Benchmark for C15 CaPt2 (Fd-3m)

Lattice constant a: calculated: PBE 7.71 Å; r2SCAN 7.66 Å; PBEsol 7.603 Å | experiment: 7.629 Å (C15 Cu2Mg type); 7.598 Å (Cu2Mg type)